DFT results

Formula & Symmetry & Functional & Result \\
\hline
Ag3IrCl8 & C222 & r²SCAN+rVV10 & average volume of silver atoms by Bader partitioning 17.8 Å³; average volume of iridium atoms by Bader partitioning 14.2 Å³; average volume of chlorine atoms by Bader partitioning 26.8 Å³ \\
BaLa2Ni4Ga2 & C2/m & r2SCAN & average volume of barium atoms by Bader partitioning 26.3 Å³; average volume of lanthanum atoms by Bader partitioning 23.9 Å³; average volume of nickel atoms by Bader partitioning 17.6 Å³; average volume of gallium atoms by Bader partitioning 19.8 Å³ \\